Calculated properties

Q: What does PBE+U give for Eu3Pd7BC (space group P63/mmc)?
A: The E_f is -0.42 eV/atom.

Q: What does rev-vdW-DF2 give for a two-dimensional crystal of SnIn₂Se₄?
A: The average DOS within approximately ±0.2 eV of the Fermi level is 0.273 states/eV per atom.